Relaxed structures from a DFT study of Pd on Pt's site at the 1/2⟨110⟩ 60° dislocation in Pt (Fm-3m)

They can include metastable forms and reference structures, such as a clean host or a free molecule. Learned potentials proposed many of the starting structures, and made any amorphous part.

The defect in the dipole's cell (PdPt629), relaxed in PBEsol with the first 429 atoms held:
630
Lattice="42.2779 0 -0.6929 1.1936 27.1104 0.6847 0 0 8.3149" pbc="T T T"
Pt 24.826 0.915 -0.37
Pt 19.886 1.14 -0.294
Pt 26.504 3.087 -0.287
Pt 14.929 1.365 -0.198
Pt 28.166 5.28 -0.194
Pt 23.306 5.441 -0.23
Pt 25.012 7.633 -0.173
Pt 39.349 7.726 -0.17
Pt 31.406 2.979 -0.138
Pt 41.211 3.319 -0.053
Pt 33.006 5.25 -0.098
Pt 37.839 5.403 -0.083
Pt 29.799 7.508 -0.136
Pt 34.577 7.553 -0.115
Pt 26.667 9.852 -0.117
Pt 36.293 3.096 -0.031
Pt 23.578 12.271 -0.046
Pt 20.491 14.74 0.061
Pt 22.11 16.962 0.119
Pt 6.497 8.136 0.16
Pt 23.827 19.183 0.162
Pt 19.104 19.406 0.208
Pt 20.867 21.591 0.25
Pt 3.283 10.302 0.276
Pt 22.611 23.738 0.27
Pt 24.325 25.874 0.278
Pt 1.832 7.935 0.397
Pt 19.376 26.111 0.375
Pt 3.902 3.552 0.641
Pt 0.425 5.613 0.55
Pt 2.385 1.282 0.67
Pt 5.384 5.79 0.67
Pt 7.409 1.505 0.841
Pt 27.291 0.828 1.023
Pt 22.359 1.022 1.047
Pt 17.409 1.259 1.143
Pt 24.053 3.176 1.091
Pt 12.444 1.446 1.191
Pt 28.954 3.017 1.151
Pt 19.124 3.394 1.151
Pt 9.064 3.68 1.159
Pt 30.59 5.237 1.244
Pt 25.738 5.352 1.16
Pt 20.866 5.542 1.173
Pt 15.929 5.752 1.247
Pt 27.405 7.556 1.227
Pt 22.625 7.728 1.214
Pt 41.734 7.829 1.162
Pt 33.849 3.011 1.324
Pt 14.135 3.605 1.255
Pt 35.419 5.313 1.308
Pt 40.266 5.507 1.277
Pt 10.762 5.854 1.346
Pt 32.19 7.507 1.269
Pt 36.963 7.631 1.253
Pt 17.899 7.949 1.26
Pt 13.284 8.148 1.343
Pt 29.034 9.793 1.27
Pt 24.306 9.941 1.27
Pt 19.616 10.17 1.302
Pt 25.925 12.167 1.324
Pt 42.171 1.156 1.377
Pt 38.747 3.204 1.353
Pt 8.763 8.133 1.436
Pt 14.958 10.408 1.369
Pt 21.236 12.392 1.36
Pt 16.558 12.638 1.411
Pt 22.828 14.614 1.423
Pt 2.049 26.11 1.411
Pt 7.009 26.345 1.436
Pt 10.299 10.499 1.458
Pt 11.866 12.784 1.473
Pt 18.149 14.861 1.467
Pt 13.451 15.044 1.499
Pt 8.742 15.061 1.545
Pt 19.773 17.083 1.526
Pt 15.062 17.283 1.539
Pt 10.327 17.362 1.539
Pt 7.154 19.589 1.536
Pt 3.893 21.74 1.505
Pt 8.726 21.892 1.52
Pt 5.439 24.047 1.453
Pt 5.625 10.413 1.583
Pt 7.17 12.741 1.56
Pt 4.032 14.919 1.631
Pt 5.595 17.263 1.58
Pt 21.477 19.298 1.577
Pt 16.719 19.502 1.596
Pt 11.931 19.631 1.558
Pt 23.322 21.483 1.603
Pt 13.566 21.857 1.617
Pt 25.098 23.625 1.606
Pt 10.327 24.161 1.561
Pt 4.186 8.041 1.68
Pt 0.937 10.184 1.742
Pt 2.468 12.557 1.679
Pt 18.426 21.693 1.653
Pt 20.14 23.853 1.695
Pt 15.229 24.049 1.711
Pt 21.849 25.993 1.715
Pt 11.971 26.372 1.709
Pt 16.908 26.219 1.792
Pt 2.878 5.714 1.933
Pt 1.406 3.435 2.005
Pt 4.893 1.414 2.082
Pt 6.46 3.672 2.175
Pt 24.826 0.915 2.402
Pt 19.886 1.14 2.478
Pt 9.943 1.492 2.474
Pt 26.504 3.087 2.484
Pt 21.594 3.28 2.498
Pt 23.306 5.441 2.541
Pt 14.929 1.365 2.573
Pt 31.406 2.979 2.634
Pt 16.637 3.508 2.587
Pt 28.166 5.28 2.577
Pt 18.411 5.65 2.59
Pt 8.079 5.824 2.644
Pt 29.799 7.508 2.636
Pt 25.012 7.633 2.599
Pt 39.349 7.726 2.602
Pt 20.252 7.835 2.617
Pt 36.293 3.096 2.741
Pt 41.211 3.319 2.719
Pt 11.615 3.668 2.662
Pt 33.006 5.25 2.674
Pt 37.839 5.403 2.688
Pt 13.394 5.828 2.683
Pt 34.577 7.553 2.657
Pt 15.576 8.061 2.684
Pt 26.667 9.852 2.654
Pt 21.955 10.049 2.667
Pt 17.285 10.295 2.717
Pt 23.578 12.271 2.726
Pt 11.017 8.177 2.773
Pt 12.629 10.482 2.798
Pt 18.898 12.518 2.77
Pt 14.214 12.732 2.826
Pt 20.491 14.74 2.833
Pt 2.986 23.939 2.84
Pt 4.534 26.236 2.789
Pt 6.497 8.136 2.932
Pt 7.97 10.47 2.898
Pt 9.519 12.784 2.899
Pt 15.803 14.967 2.87
Pt 11.096 15.078 2.904
Pt 22.11 16.962 2.891
Pt 17.423 17.193 2.923
Pt 7.96 17.331 2.938
Pt 12.695 17.344 2.923
Pt 23.827 19.183 2.934
Pt 4.767 19.512 2.939
Pt 9.541 19.634 2.925
Pt 6.312 21.83 2.886
Pt 11.142 21.902 2.95
Pt 7.883 24.131 2.87
Pt 9.486 26.403 2.935
Pt 3.283 10.302 3.048
Pt 4.817 12.664 3.001
Pt 6.387 15.004 2.968
Pt 19.104 19.406 2.98
Pt 14.325 19.58 2.967
Pt 20.867 21.591 3.021
Pt 15.994 21.783 3.035
Pt 22.611 23.738 3.042
Pt 12.779 24.121 3.044
Pt 24.325 25.874 3.05
Pt 17.681 23.958 3.103
Pt 19.376 26.111 3.147
Pt 1.832 7.935 3.169
Pt 14.443 26.308 3.173
Pt 0.425 5.613 3.322
Pt 2.385 1.282 3.441
Pt 3.902 3.552 3.412
Pt 5.385 5.79 3.442
Pt 7.409 1.505 3.613
Pt 27.291 0.828 3.794
Pt 22.359 1.022 3.818
Pt 17.409 1.259 3.915
Pt 28.954 3.017 3.923
Pt 24.053 3.176 3.863
Pt 19.124 3.394 3.923
Pt 9.064 3.68 3.931
Pt 25.738 5.352 3.931
Pt 20.866 5.543 3.944
Pt 41.734 7.829 3.933
Pt 12.444 1.446 3.963
Pt 14.135 3.605 4.027
Pt 30.59 5.237 4.016
Pt 40.266 5.507 4.048
Pt 15.929 5.752 4.018
Pt 32.19 7.507 4.04
Pt 27.405 7.556 3.998
Pt 36.963 7.631 4.025
Pt 22.625 7.728 3.986
Pt 17.9 7.949 4.032
Pt 29.034 9.793 4.042
Pt 24.306 9.941 4.042
Pt 42.171 1.156 4.149
Pt 33.849 3.011 4.096
Pt 38.747 3.204 4.125
Pt 35.419 5.313 4.079
Pt 10.763 5.854 4.118
Pt 13.284 8.148 4.114
Pt 19.616 10.17 4.074
Pt 14.958 10.408 4.14
Pt 25.925 12.167 4.095
Pt 21.236 12.392 4.132
Pt 8.763 8.133 4.208
Pt 10.299 10.499 4.23
Pt 16.558 12.638 4.183
Pt 11.866 12.784 4.245
Pt 22.828 14.614 4.195
Pt 18.149 14.861 4.239
Pt 5.439 24.047 4.225
Pt 2.049 26.11 4.182
Pt 7.009 26.345 4.208
Pt 7.17 12.741 4.331
Pt 13.451 15.044 4.271
Pt 8.742 15.061 4.316
Pt 19.773 17.083 4.298
Pt 15.062 17.283 4.311
Pt 10.327 17.362 4.311
Pt 21.477 19.298 4.349
Pt 7.153 19.589 4.308
Pt 11.931 19.631 4.33
Pt 3.893 21.74 4.277
Pt 8.726 21.892 4.292
Pt 10.327 24.161 4.332
Pt 5.625 10.413 4.355
Pt 2.468 12.557 4.45
Pt 4.032 14.919 4.403
Pt 5.595 17.263 4.352
Pt 16.719 19.502 4.367
Pt 23.322 21.483 4.375
Pt 18.426 21.693 4.425
Pt 13.566 21.857 4.389
Pt 25.097 23.625 4.377
Pt 4.186 8.041 4.452
Pt 0.937 10.184 4.514
Pt 20.14 23.853 4.467
Pt 15.229 24.049 4.482
Pt 21.849 25.992 4.487
Pt 11.971 26.372 4.48
Pt 16.908 26.219 4.564
Pt 2.878 5.714 4.705
Pt 1.406 3.435 4.777
Pt 4.894 1.414 4.854
Pt 6.46 3.672 4.947
Pt 24.826 0.915 5.174
Pt 19.886 1.14 5.25
Pt 9.943 1.492 5.246
Pt 14.929 1.365 5.345
Pt 26.504 3.087 5.256
Pt 21.594 3.28 5.27
Pt 28.166 5.28 5.349
Pt 23.306 5.441 5.313
Pt 31.406 2.979 5.406
Pt 16.638 3.508 5.359
Pt 11.615 3.668 5.433
Pt 33.006 5.25 5.445
Pt 18.412 5.65 5.362
Pt 8.079 5.824 5.416
Pt 29.799 7.508 5.408
Pt 25.012 7.633 5.37
Pt 34.577 7.553 5.428
Pt 39.349 7.726 5.373
Pt 20.252 7.835 5.389
Pt 26.667 9.852 5.426
Pt 21.955 10.049 5.439
Pt 36.293 3.096 5.513
Pt 41.211 3.319 5.491
Pt 37.839 5.403 5.46
Pt 13.394 5.828 5.455
Pt 15.576 8.061 5.456
Pt 11.017 8.177 5.545
Pt 17.285 10.295 5.489
Pt 23.578 12.271 5.498
Pt 18.898 12.518 5.542
Pt 12.629 10.482 5.569
Pt 14.214 12.732 5.597
Pt 20.491 14.74 5.604
Pt 15.803 14.967 5.641
Pt 2.986 23.939 5.612
Pt 7.883 24.131 5.642
Pt 4.534 26.236 5.56
Pt 6.497 8.136 5.703
Pt 7.97 10.47 5.67
Pt 9.519 12.784 5.67
Pt 6.387 15.004 5.739
Pt 11.096 15.078 5.675
Pt 22.11 16.962 5.663
Pt 17.423 17.193 5.695
Pt 7.96 17.331 5.71
Pt 12.695 17.344 5.695
Pt 23.827 19.183 5.705
Pt 4.767 19.512 5.711
Pt 9.541 19.634 5.697
Pt 14.325 19.58 5.739
Pt 6.312 21.83 5.658
Pt 11.142 21.902 5.722
Pt 9.486 26.403 5.706
Pt 3.283 10.302 5.819
Pt 4.817 12.664 5.772
Pt 19.104 19.406 5.751
Pt 20.867 21.591 5.793
Pt 15.994 21.783 5.807
Pt 22.61 23.738 5.813
Pt 12.779 24.121 5.815
Pt 24.325 25.874 5.822
Pt 1.832 7.935 5.94
Pt 17.68 23.958 5.875
Pt 19.376 26.111 5.919
Pt 14.443 26.308 5.944
Pt 0.425 5.613 6.093
Pt 2.385 1.282 6.213
Pt 3.902 3.552 6.184
Pt 5.385 5.79 6.213
Pt 7.409 1.505 6.384
Pt 27.291 0.828 6.566
Pt 22.359 1.022 6.59
Pt 24.053 3.176 6.634
Pt 17.409 1.259 6.687
Pt 12.444 1.446 6.735
Pt 28.954 3.017 6.695
Pt 19.124 3.394 6.695
Pt 9.064 3.68 6.702
Pt 25.738 5.352 6.703
Pt 20.866 5.543 6.716
Pt 41.734 7.829 6.705
Pt 14.135 3.605 6.798
Pt 30.59 5.237 6.788
Pt 40.266 5.507 6.82
Pt 15.929 5.752 6.79
Pt 32.19 7.507 6.812
Pt 27.405 7.556 6.77
Pt 36.963 7.631 6.797
Pt 22.625 7.728 6.758
Pt 17.9 7.949 6.803
Pt 29.034 9.793 6.814
Pt 24.306 9.941 6.814
Pt 19.616 10.17 6.846
Pt 42.171 1.156 6.921
Pt 33.849 3.011 6.867
Pt 38.747 3.204 6.897
Pt 35.419 5.313 6.851
Pt 10.762 5.854 6.889
Pt 13.284 8.148 6.886
Pt 14.958 10.408 6.912
Pt 25.925 12.167 6.867
Pt 21.236 12.392 6.904
Pt 8.763 8.133 6.98
Pt 10.299 10.499 7.002
Pt 16.558 12.638 6.954
Pt 11.866 12.784 7.017
Pt 22.828 14.614 6.966
Pt 18.149 14.861 7.011
Pt 13.451 15.044 7.042
Pt 3.893 21.74 7.048
Pt 5.439 24.047 6.996
Pt 2.049 26.11 6.954
Pt 7.009 26.345 6.979
Pt 5.625 10.413 7.126
Pt 7.17 12.741 7.103
Pt 8.742 15.061 7.088
Pt 19.773 17.083 7.07
Pt 5.595 17.263 7.123
Pt 15.062 17.283 7.083
Pt 10.327 17.362 7.083
Pt 21.477 19.298 7.12
Pt 16.719 19.502 7.139
Pt 7.153 19.589 7.08
Pt 11.931 19.631 7.101
Pt 23.322 21.483 7.147
Pt 8.726 21.892 7.063
Pt 25.097 23.625 7.149
Pt 10.327 24.161 7.104
Pt 4.186 8.041 7.224
Pt 2.468 12.557 7.222
Pt 4.032 14.919 7.174
Pt 18.426 21.693 7.196
Pt 13.566 21.857 7.16
Pt 20.14 23.853 7.239
Pt 0.937 10.184 7.286
Pt 15.229 24.049 7.254
Pt 21.849 25.992 7.259
Pt 16.908 26.219 7.336
Pt 11.971 26.372 7.252
Pt 1.406 3.435 7.549
Pt 2.878 5.714 7.477
Pt 4.893 1.414 7.625
Pt 6.46 3.672 7.718
Pt 9.943 1.492 8.018
Pt 21.594 3.28 8.042
Pt 16.637 3.508 8.131
Pt 18.411 5.65 8.134
Pt 11.615 3.668 8.205
Pt 8.079 5.824 8.187
Pt 13.393 5.828 8.227
Pt 20.252 7.835 8.16
Pt 15.576 8.061 8.227
Pt 21.955 10.049 8.211
Pt 11.017 8.177 8.317
Pt 17.285 10.295 8.261
Pt 12.629 10.482 8.341
Pt 18.898 12.518 8.314
Pt 4.533 26.236 8.332
Pt 7.97 10.47 8.442
Pt 14.214 12.732 8.369
Pt 9.519 12.784 8.442
Pt 15.803 14.967 8.413
Pt 11.096 15.078 8.447
Pt 6.312 21.83 8.429
Pt 2.986 23.939 8.384
Pt 7.883 24.131 8.414
Pt 4.817 12.664 8.544
Pt 6.387 15.004 8.511
Pt 17.423 17.193 8.467
Pt 7.96 17.331 8.482
Pt 12.695 17.344 8.467
Pt 4.767 19.512 8.483
Pt 9.541 19.634 8.468
Pt 14.325 19.58 8.511
Pt 11.142 21.902 8.493
Pt 9.485 26.403 8.478
Pt 15.994 21.783 8.578
Pt 17.68 23.958 8.647
Pt 12.779 24.121 8.587
Pt 14.443 26.308 8.716
Pt 29.762 0.766 -0.284
Pt 40.859 10.074 -0.264
Pt 42.398 12.442 -0.335
Pt 39.258 14.589 -0.258
Pt 36.134 9.881 -0.159
Pt 37.696 12.226 -0.211
Pt 31.403 9.778 -0.117
Pt 28.277 12.093 -0.077
Pt 32.987 12.081 -0.123
Pt 29.862 14.355 -0.051
Pt 34.557 14.407 -0.138
Pt 34.724 0.797 -0.015
Pt 39.683 1.032 0.012
Pt 25.169 14.496 0.011
Pt 31.431 16.643 -0.037
Pt 32.964 19.009 -0.008
Pt 26.769 16.727 0.054
Pt 28.442 18.988 0.08
Pt 30.976 21.284 0.082
Pt 25.806 21.382 0.175
Pt 27.6 23.53 0.169
Pt 29.29 25.691 0.234
Pt 32.669 23.463 0.272
Pt 34.324 25.637 0.578
Pt 36.333 21.344 0.726
Pt 37.824 23.587 0.777
Pt 42.798 23.824 0.781
Pt 39.345 25.859 0.752
Pt 41.303 21.531 0.869
Pt 39.898 19.208 1.021
Pt 40.049 12.33 1.115
Pt 41.607 14.702 1.062
Pt 38.441 16.841 1.145
Pt 38.498 9.97 1.182
Pt 35.341 12.14 1.225
Pt 36.91 14.476 1.195
Pt 32.248 0.739 1.259
Pt 33.769 9.812 1.255
Pt 30.632 12.062 1.289
Pt 32.21 14.358 1.294
Pt 33.758 16.675 1.295
Pt 35.231 19 1.26
Pt 37.2 0.907 1.405
Pt 27.514 14.404 1.368
Pt 29.099 16.655 1.396
Pt 30.705 18.962 1.428
Pt 24.441 16.838 1.476
Pt 26.152 19.072 1.511
Pt 28.344 21.308 1.512
Pt 30.12 23.471 1.538
Pt 2.379 19.418 1.59
Pt 33.654 21.312 1.556
Pt 26.805 25.77 1.621
Pt 0.868 17.07 1.684
Pt 31.792 25.647 1.725
Pt 35.272 23.469 2.009
Pt 36.839 25.728 2.108
Pt 41.838 25.987 2.124
Pt 40.323 23.707 2.187
Pt 42.272 19.315 2.335
Pt 38.848 21.426 2.254
Pt 42.398 12.442 2.437
Pt 40.79 16.958 2.449
Pt 29.762 0.766 2.487
Pt 40.859 10.074 2.508
Pt 39.26 14.587 2.514
Pt 37.541 19.099 2.51
Pt 36.133 9.879 2.613
Pt 32.986 12.082 2.649
Pt 37.696 12.222 2.562
Pt 34.557 14.404 2.634
Pt 36.102 16.73 2.613
Pt 31.402 9.779 2.654
Pt 28.278 12.093 2.694
Pt 29.863 14.354 2.72
Pt 31.429 16.642 2.737
Pt 34.724 0.798 2.756
Pt 39.684 1.033 2.783
Pt 25.169 14.496 2.782
Pt 26.769 16.726 2.825
Pt 32.967 19.006 2.762
Pt 28.444 18.988 2.855
Pt 30.98 21.286 2.852
Pt 25.807 21.382 2.947
Pt 1.464 21.637 2.915
Pt 27.601 23.53 2.941
Pt 3.23 17.174 3.01
Pt 32.676 23.458 3.042
Pt 29.291 25.691 3.006
Pt 1.679 14.814 3.077
Pt 34.325 25.638 3.349
Pt 36.343 21.349 3.507
Pt 37.829 23.589 3.548
Pt 39.347 25.861 3.524
Pt 41.305 21.531 3.641
Pt 42.799 23.824 3.553
Pt 41.607 14.702 3.835
Pt 39.9 19.208 3.791
Pt 40.049 12.33 3.887
Pt 38.442 16.842 3.919
Pt 32.248 0.739 4.03
Pt 33.769 9.812 4.027
Pt 38.498 9.97 3.954
Pt 35.341 12.14 3.997
Pt 36.91 14.478 3.964
Pt 35.233 19.005 4.041
Pt 30.632 12.062 4.061
Pt 27.514 14.403 4.139
Pt 32.21 14.359 4.067
Pt 33.759 16.677 4.072
Pt 37.2 0.908 4.176
Pt 29.099 16.655 4.169
Pt 24.441 16.838 4.248
Pt 30.71 18.964 4.197
Pt 26.152 19.072 4.281
Pt 28.348 21.309 4.285
Pt 33.665 21.311 4.335
Pt 30.122 23.471 4.309
Pt 2.379 19.418 4.361
Pt 26.805 25.77 4.393
Pt 0.868 17.07 4.456
Pt 31.792 25.648 4.494
Pt 35.273 23.473 4.781
Pt 36.84 25.73 4.879
Pt 41.84 25.987 4.895
Pt 38.85 21.427 5.026
Pt 40.326 23.707 4.958
Pt 42.273 19.315 5.108
Pt 42.398 12.442 5.209
Pt 40.79 16.96 5.221
Pt 29.762 0.767 5.259
Pt 40.859 10.074 5.279
Pt 37.696 12.226 5.334
Pt 39.259 14.589 5.286
Pt 37.543 19.104 5.282
Pt 31.402 9.778 5.426
Pt 36.134 9.881 5.384
Pt 32.987 12.082 5.42
Pt 34.558 14.408 5.406
Pt 36.1 16.741 5.386
Pt 34.724 0.798 5.528
Pt 28.277 12.093 5.466
Pt 29.862 14.355 5.491
Pt 31.431 16.642 5.51
Pt 32.97 19.007 5.539
Pt 39.683 1.032 5.555
Pt 25.169 14.496 5.554
Pt 26.769 16.727 5.597
Pt 28.442 18.988 5.626
Pt 30.984 21.285 5.624
Pt 25.808 21.382 5.719
Pt 1.465 21.637 5.687
Pt 27.601 23.53 5.712
Pt 1.679 14.814 5.848
Pt 3.23 17.174 5.781
Pt 32.673 23.464 5.81
Pt 29.291 25.691 5.777
Pt 34.325 25.639 6.122
Pt 36.341 21.357 6.272
Pt 37.833 23.594 6.32
Pt 42.799 23.824 6.325
Pt 39.347 25.86 6.296
Pt 41.304 21.53 6.413
Pt 41.607 14.703 6.606
Pt 39.895 19.209 6.564
Pt 38.498 9.971 6.725
Pt 40.049 12.331 6.659
Pt 36.909 14.486 6.736
Pt 38.44 16.847 6.69
Pt 32.248 0.739 6.802
Pt 33.769 9.812 6.798
Pt 30.632 12.061 6.833
Pt 35.341 12.143 6.769
Pt 32.208 14.354 6.838
Pt 33.761 16.68 6.841
Pd 35.233 19.018 6.809
Pt 37.199 0.907 6.948
Pt 27.514 14.403 6.911
Pt 29.099 16.655 6.94
Pt 24.441 16.838 7.019
Pt 30.712 18.962 6.967
Pt 26.15 19.072 7.054
Pt 2.38 19.418 7.133
Pt 28.346 21.309 7.055
Pt 33.64 21.317 7.1
Pt 30.121 23.471 7.08
Pt 0.868 17.07 7.227
Pt 26.805 25.769 7.165
Pt 31.791 25.649 7.267
Pt 35.268 23.468 7.553
Pt 40.323 23.706 7.731
Pt 36.837 25.728 7.652
Pt 41.839 25.987 7.667
Pt 38.844 21.426 7.797
Pt 42.273 19.315 7.879
Pt 40.79 16.96 7.993
Pt 37.539 19.099 8.051
Pt 36.1 16.736 8.154
Pt 1.464 21.637 8.459
Pt 1.679 14.814 8.62
Pt 3.23 17.174 8.553
